SiGe in P3m1 was studied in revTPSS, where its volume equals 22 Å³ per atom. Mn2CoNi4 in Imm2 was studied in HSE, where its theoretical band gap equals 0.0 eV. Within SevenNet-l3i5 (machine-learned potential), PdCu5Sn2 in Pmm2 is found to have a lowest optical phonon at the zone centre (negative if imaginary) of 71.13 cm⁻¹. MgZn2HgSe4 in Aem2 was studied in r²SCAN+D4, where its theoretical band gap equals 1.3 eV. Within DD-r²SCANH, wurtzite-derived Zn2PN3 (-1.2% [100] uniaxial strain) is found to have a theoretical smallest direct gap of 5.472 eV. Within HSE, SrBa2YTe4 in P2/m is found to have a volume of 37 Å³ per atom. CrAs2 in Pnnm (spins up-up-down-down) was studied in TM, where its magnetic moment equals 0.0 μB per atom. Within r²SCAN, MgTiCdGa in Pmmm (ε_biax = -0.5% in the (010) plane) is found to have a longest distance from Ti to its first shell of neighbours of 2.984 Å and a strain normal to the (010) plane of 0.388 %. Within r²SCAN, a sheet of BiSb3SeTe5 is found to have a lattice constant a of 4.282 Å, a lattice constant b of 7.424 Å, a mean distance to the nearest neighbour of 2.936 Å, a height between the outermost atoms of 7.529 Å, a shortest distance from Te to its first shell of neighbours of 2.930 Å and a longest distance from Te to its first shell of neighbours of 3.358 Å. Within rigid-ion Morse (force field), Ti3SnO8 in P2 (+0.75% [100] uniaxial strain) is found to have a volume of 11 Å³ per atom. C8H7BrSe2 in P-1 was studied in LDA (remark: doubtful: it includes the strain energy of another functional's geometry), where its formation energy equals 0.1 eV per atom. Within SevenNet-0 (machine-learned potential), CuZnF5 in C2/m is found to have a volume of 13 Å³ per atom.